Calculated properties

Within vdW-DF, TiZrSnS6 (space group R-3) (R-3 order with 0% unlike pairs) (remark: doubtful: it includes the strain energy of another functional's geometry) is found to have a relative energy E_rel (reference: R3 ordering) of -2.761 meV/atom.
Within optPBE-vdW, NO3Zr6 (space group R32, No. 155) (R32 chemical order, 50% hetero-pairs) (remark: doubtful: it includes the strain energy of another functional's geometry) is found to have a relative energy E_rel (reference: R3 ordering) of 4.214 meV/atom.
As3Cl3S2Se (space group P1, No. 1) (P1 chemical order, 33% hetero-pairs) was studied in r2SCAN+D3(BJ), where its relative energy E_rel (reference: R3 ordering) equals 56.20 meV/atom.
Within rev-vdW-DF2, AlGe2O6Ta (space group R-3, No. 148) (R-3 chemical order, 100% hetero-pairs) is found to have a relative energy E_rel (reference: R3 ordering) of 0.085 meV/atom.
Within HSE03, PtNi3S6 (space group R-3) (R-3 order with 12% unlike pairs) (remark: doubtful: it includes the strain energy of another functional's geometry) is found to have a relative energy E_rel (reference: R3 ordering) of 10.16 meV/atom.
Within PBEsol+U, Ca2NiO6Pd (space group R-3, No. 148) (R-3 chemical order, 100% hetero-pairs) (remark: doubtful: it includes the strain energy of another functional's geometry) is found to have a relative energy E_rel (reference: R3 ordering) of 1.667 meV/atom.